{"formula": "H-terminated Si0.5Ge0.5(100)-(2×1) with one H per dimer atom", "case": "reaction Si-H* + SiH2Cl2 → Si-SiH2Cl* + HCl (ligand exchange on a hydrogen-ended surface), cell cross-section 1.22 nm² parallel to the surface", "xc": "transition-state theory on ωB97M-V//r²SCAN+rVV10", "remark": "not checked against measurements; one random arrangement of the alloy", "base-10 logarithm of the per-site rate (s⁻¹, per free site) of barrier crossing from the gas at 1 Torr and 100 °C": -21.7, "base-10 logarithm of the per-site rate (s⁻¹, per free site) of barrier crossing from the gas at 1 Torr and 200 °C": -16.7, "base-10 logarithm of the per-site rate (s⁻¹, per free site) of barrier crossing from the gas at 1 Torr and 300 °C": -13.4, "base-10 logarithm of the per-site rate (s⁻¹, per free site) of barrier crossing from the gas at 1 Torr and 400 °C": -11.0, "log k (base 10, s⁻¹) referenced to the adsorbed state, T = 100 °C": -14.8, "log k (base 10, s⁻¹) referenced to the adsorbed state, T = 200 °C": -9.0}
{"formula": "an isolated pair of neutral Ga and Te atoms", "case": "lowest electronic state found, head-on collision, by centre-of-mass energy", "xc": "scalar-relativistic CCSD(T)", "remark": "not checked against measurements", "turning-point distance for a collision energy of 1 eV [Å]": 1.867, "turning-point distance for a collision energy of 3 eV [Å]": 1.785, "turning-point distance for a collision energy of 10 eV [Å]": 1.614, "turning-point distance for a collision energy of 30 eV [Å]": 1.391, "turning-point distance for a collision energy of 100 eV [Å]": 1.120, "turning-point distance for a collision energy of 300 eV [Å]": 0.890}
{"formula": "bare Ru(0001)", "case": "reaction SiMe3* → SiMe2* + Me* (further dissociation; following SiMe3(NMe2) → SiMe3* + NMe2*; the grafted Si is bonded to three Ru of the surface), 1.01 nm² cell", "xc": "r²SCAN+rVV10", "remark": "not checked against measurements", "activation energy [eV]": 0.16, "energy barrier of the reverse step [eV]": 0.39}
{"formula": "amorphous Ta2O5 with 4.7 OH/nm²", "case": "reaction [C2H3O2]* + HfCl4 → Cl* + [C2H3O2]HfCl3* at a full inhibitor layer of acetic acid (bound by AcOH + OH* → C2H3O2* + H2O; 3.9 per nm²), less one molecule per cell,, 10 Pa gas pressure, 1.27 nm² cell", "xc": "transition-state theory on rev-vdW-DF2//r²SCAN+rVV10", "remark": "not checked against measurements; from a constrained structure, not a true saddle; one patch of a glass that a learned potential made; the slab has a lower form; with estimated vibrations", "log10 of the rate constant from the adsorbed state in s⁻¹ at 250 °C": 10.7}
{"formula": "bare monoclinic HfO2(-111)", "case": "band of the Mo-Cl stretch of Cl bonded to Mo (one mode per cell) at the reacting site after the step MoO2Cl2 → MoO2Cl* + Cl*, 1.3 nm² cell", "xc": "DFT (PBEsol)", "remark": "not checked against measurements; the product may have lower forms", "IR intensity per cell with the field normal to the surface [km/mol]": 39}
{"formula": "amorphous InGaZnO4 with one O atom replaced by F", "case": "O site with Ga–O = 1.92 Å and Zn–O = 1.94, 1.99, 2.06 Å before defect formation, EF = E_CBM, chemical potentials from ½F2 and ½O2", "xc": "hybrid DFT (HSE06)", "remark": "a learned potential made the glass; not checked against measurements; one site in one model", "energy required to form the defect in charge state +1 [eV]": -0.32, "energy required to form the defect in charge state -1 [eV]": 1.21}
{"formula": "amorphous In-Ga-Zn oxide (In:Ga:Zn = 5:1:6)", "case": "Ga atom (neighbours O at 1.81, 1.84 and 1.85 Å; nearest metal In at 2.83 Å; 1.6 Å from the defect) at an O vacancy (charge +1; the missing O was bonded to 2 In and 1 Ga; nearest metals Ga at 1.6 Å, In at 2.0 Å, Zn at 3.2 Å, Zn at 3.3 Å and In at 3.3 Å)", "xc": "LAK on r²SCAN geometries", "remark": "not checked against measurements; a learned potential made the glass; the isotropic part lacks core polarization; this form is never the stable one in HSE06", "⁶⁹Ga isotropic hyperfine coupling constant [MHz]": 663, "⁶⁹Ga hyperfine tensor eigenvalue closest to zero [MHz]": 600, "principal ⁶⁹Ga HFCC (middle in magnitude) [MHz]": 603, "principal ⁶⁹Ga hyperfine coupling constant of largest magnitude [MHz]": 786}
{"formula": "gaseous InMe2(CH2Ph)", "case": "name: (benzyl)dimethylindium", "xc": "binary-encounter-Bethe (BEB) theory on Hartree-Fock orbitals with an ωB97M-V threshold", "remark": "not checked against measurements", "total cross section for ionization by electron impact at 50 eV [Å²]": 24.0, "total cross section for ionization by electron impact at 70 eV [Å²]": 25.3, "total cross section for ionization by electron impact at 100 eV [Å²]": 24.6, "total cross section for ionization by electron impact at 200 eV [Å²]": 19.6, "total cross section for ionization by electron impact at 500 eV [Å²]": 11.6, "total cross section for ionization by electron impact at 1000 eV [Å²]": 7.08}
{"formula": "Bi-substituted 4H-SiC (P63mc, 2.08% of Si atoms replaced, dopant density 1.0×10²¹ cm⁻³)", "case": "periodically repeated neutral dopants, k site coordinated by 4 C, r2SCAN lattice constants of the pristine host, site symmetry 3m, no SOC", "xc": "LAK on r²SCAN geometries", "remark": "not checked against measurements; another form is close in energy, and other methods may prefer it", "mag. moment/dopant [μB]": 0.76, "local magnetic moment of Bi [μB]": 0.13, "mag. moment on the atoms bonded to Bi [μB]": 0.28}
{"formula": "Ti3AlC(001)/a-HfO2/Ti3AlC(001) stack", "case": "IF1", "xc": "DFT (r2SCAN)", "remark": "one small model of the interface", "metal gate/oxide interface bond density for Al-Hf bonds [per nm²]": 2.9, "mean Al–Hf bond distance between electrode and oxide [Å]": 2.94, "metal gate/oxide interface bond density for Al-O bonds [per nm²]": 2.9, "mean Al–O bond distance between electrode and oxide [Å]": 1.88, "metal gate/oxide interface bond density for Ti-Hf bonds [per nm²]": 0.7, "mean Ti–Hf bond distance between electrode and oxide [Å]": 2.84}
{"formula": "COH(ads) on Al-terminated CuAl2(001), θ phase", "xc": "rev-vdW-DF2", "net atoms-in-molecules (AIM) charge of the adsorbate [e]": -1.87, "work function shift on adsorption at 1 adsorbate per 1.46 nm² [eV]": 0.01, "upper end of the adsorbate's harmonic vibrational spectrum [cm^-1]": 3616}
{"formula": "O on S's site in free-standing monolayer MoS2 (2H) under 4% biaxial tension", "xc": "rev-vdW-DF2", "preferred charge state when the Fermi level lies at the middle of the band gap [e]": 0.00}
{"formula": "the gas-phase dissociative ionization e⁻ + HfBr(NMe2)2 → HfBr(NMe2) + NMe2⁺ + 2 e⁻", "xc": "r²SCAN-D4//ωB97X-D3(BJ)", "remark": "not checked against measurements; the spin-orbit correction may lower a closed shell slightly too much; a ground state's spin is unsure; the ion is taken intact, though it has a lower isomer", "0 K thermochemical threshold energy [eV]": 12.58}
{"formula": "iridium (Ir)", "sg": "Fm-3m, #225", "case": "freestanding (110) thin film (t = 1.09 nm), 8-atomic-layer slab, ordered Cl adsorption on the top side at a coverage of 9.5 × 10¹⁴ atoms/cm², conduction along [1-10] at 300 K", "xc": "RPBE on rescaled r²SCAN geometries", "remark": "not checked against measurements; functionals differ widely on its moments; the adsorbed atoms are so close that they probably repel and overlap", "ballistic electrical conductance per unit width with a rigid -0.2 eV shift of the Fermi level [G₀/nm]": 18.3, "ballistic electrical conductance per unit width with a rigid -0.1 eV shift of the Fermi level [G₀/nm]": 18.1, "ballistic electrical conductance per unit width with a rigid +0.1 eV shift of the Fermi level [G₀/nm]": 21.4, "ballistic electrical conductance per unit width with a rigid +0.2 eV shift of the Fermi level [G₀/nm]": 21.3}
{"formula": "alpha-quartz silicon dioxide", "case": "defect pair of C replacing Si and S replacing O, defect charge of 0", "xc": "DFT (r2SCAN)", "mean Bader charge per atom for 2 O atoms lying 3.3 Å from the defect center [e]": -1.61, "Bader effective charge of an individual Si atom at a distance of 3.3 Å from the defect center [e]": 3.23, "mean Bader charge per atom for 2 O atoms lying 3.6 Å from the defect center [e]": -1.62, "Bader effective charge of an individual O atom at a distance of 3.7 Å from the defect center [e]": -1.62, "Bader effective charge of an individual O atom at a distance of 3.9 Å from the defect center [e]": -1.62, "Bader effective charge of an individual O atom at a distance of 4.0 Å from the defect center [e]": -1.61}
{"formula": "polar orthorhombic (Pca21) ZrO2 with Y on 6.25% of the cation sites, Ce on 3.12% of the cation sites and compensating vacancies on 1.56% of the O sites", "case": "stress-free, one quasi-random Zr29Y2CeO63 cell, uniform polarization reversal with oxygen crossing the cation planes, through Pbcm", "xc": "r²SCAN+rVV10", "volume per cation site at the transition state [Å3]": 33.78, "calculated bandgap energy (at the transition state) [eV]": 1.99}
{"formula": "wurtzite gallium(III) nitride", "sg": "P63mc, #186", "case": "defect pair of Si replacing Ga and a Ga monovacancy, charge +1, spin 3/2, about C1 symmetry, nucleus: Si with 4 N at 1.71 to 1.81 Å, part of the defect, 5.15 Å from the atom with the most spin", "xc": "DD-PBE0 on HSE06 geometries", "remark": "a state with opposed spins is lower; the ground state is unsure; the isotropic part lacks core polarization", "²⁹Si isotropic hyperfine coupling constant [MHz]": 1.38, "anisotropic ²⁹Si hyperfine constant b (A∥ = a + 2b) [MHz]": -0.11}
{"formula": "interstitial H in amorphous Ga-Zn oxide (Ga:Zn = 5:1)", "case": "174-atom sample no. 1", "xc": "DFT (r2SCAN)", "remark": "a learned potential made the glass; not checked against measurements; the RPA puts such levels lower in energy", "(+1/-1) CTL below the CBM (minimum-energy site for each charge, hydridic H only at -1) [eV]": -0.65, "EC − ε(+1/-1) with each charge state at its lowest-energy site [eV]": -0.63}
{"formula": "gaseous MoF3⁻", "case": "quintet, anion of: molybdenum trifluoride", "xc": "ωB97M-V//ωB97X-D3(BJ)", "remark": "a ground state's spin is unsure", "relative electronic energy of the triplet (quintet = 0) [eV]": 0.05}
{"formula": "amorphous InGaZnO_x (In/Ga/Zn molar ratio 2/2/1)", "case": "O atom (bonded to 1 In, 1 Ga and 1 Zn; 3.13 Å from the defect) at interstitial H (charge -1; as H on metal; nearest metals Ga at 1.6 Å, In at 2.5 Å, Zn at 3.3 Å, Zn at 3.3 Å and In at 3.3 Å)", "xc": "HSE06 on r²SCAN geometries", "remark": "such values missed their lab check; a learned potential made the glass; usually not the lowest form at this charge", "¹⁷O quadrupolar coupling constant C_Q [MHz]": 4.98}
{"formula": "Ba-alloyed SrTiO3 perovskite with 3 Ba on the Sr sublattice per 4 formula units", "case": "lowest arrangement found, (110) film at -2% biaxial strain, space group Pmm2", "xc": "DFT (PBEsol)", "remark": "not checked against measurements; for one orientation of the dopants", "lowest non-acoustic phonon frequency at the gamma point (20-atom cell, LO-TO splitting omitted) [cm^-1]": 100, "frequency of the highest zone-center optical mode (20 atoms per cell, no LO/TO splitting) [cm^-1]": 805}
{"formula": "CoMo2B2", "sg": "Immm, #71", "case": "(011) surface orientation, [100] transport direction, no grain boundaries, purely diffuse surface scattering", "xc": "r²SCAN + a Boltzmann size-effect model", "remark": "not checked against measurements; its bulk resistivity comes from a calculation that missed its lab check", "thin-film resistivity at 295 K and 5 nm thickness [μΩ cm]": 31.4, "thin-film resistivity at 295 K and 10 nm thickness [μΩ cm]": 25.8, "thin-film resistivity at 295 K and 20 nm thickness [μΩ cm]": 23.0}
{"formula": "Mo(110) with one threefold-site O atom per two top-layer Mo atoms (2×1 periodicity)", "case": "surface Mo atom (bonded to H, O and 10 Mo; 1.1 Å below the adsorbate-free surface's top heavy atom; one of 2 alike) beside intact adsorbed trisilylamine, 0.89 nm⁻² coverage", "xc": "RPBE ΔSCF on r²SCAN+rVV10 geometries", "remark": "its lab check passed, but had no case like this; at best metastable, as a reacted form is lower", "Mo 3d5/2 BE (vs. EF, one-point calibration to experiment) [eV]": 227.98, "Mo 3d5/2 core-level shift with respect to the substrate line [eV]": 0.09}
{"formula": "Cl-terminated Si(001)-(2×1)", "case": "neutral S atom on Si's site, cell cross-section 2.36 nm² parallel to the surface", "xc": "HSE06-D3(BJ)//r²SCAN+rVV10", "remark": "r2SCAN+rVV10 missed its lab check", "E(layer 3, between dimer rows) − E(layer 9) [eV]": 0.18, "ΔE(9→4) between dimer rows, negative when favorable [eV]": 0.08, "segregation energy to the 4th atomic layer from the 9th, under a dimer row (negative = energetically favored) [eV]": -0.13, "segregation energy from layer 9 to layer 6, negative if favorable [eV]": -0.02}